| formula | space group | system | method | result |
|---|---|---|---|---|
| AlCo2Fe | Fm-3m, #225 | -1% biaxial strain in the (001) plane | r²SCAN+rVV10 | atomic volume 11.1 Å³ per atom |
| Ti3Fe2Pd | P4/mmm | - | r2SCAN | a-axis length 2.890 Å; lattice constant c 9.802 Å; mass per unit volume 7.335 g/cm3; average distance from each atom to its closest neighbor 2.575 Å; mean nearest-neighbour (NN) distance of titanium for a coordination number of 8 2.621 Å |
| CoNiPt | Imm2, #44 | - | OFR2 | DOS near EF (about ±0.2 eV) 0.870 states/eV per atom; mean Fermi velocity ⟨vF⟩ 3.365 10⁵ m/s; near-EF spin polarization -59.65 %; maximum site-projected spin moment 1.871 Bohr magnetons |
| AsPdY | P63mc, #186 | - | WC | E_form -1.21 eV/atom |